First-principles data

c-In<sub>2</sub>O<sub>3</sub>, point defect Co<sub>In</sub>, q = +1, S = 1/2, 6-fold coordinated In site with a mean O–In distance of 2.18 Å, approximate S<sub>6</sub> symmetry / r2SCAN on HSE06 geometries / total spin-up minus spin-down population of the Co atoms: 1.04 electrons / total spin-up minus spin-down population of the In atoms: 0.01 electrons / total spin-up minus spin-down population of the O atoms: -0.06 electrons